DFT results

We ran r2SCAN+DMFT at 600 K with a fixed double counting on YCo (I41/amd) (double counting: fixed, kelvin: 600) and found that its minimum of the magnetic-ion character at the VBM and at the CBM (DMFT, 0 if gapless or if the gap is set by a wide band) is 0.00 %.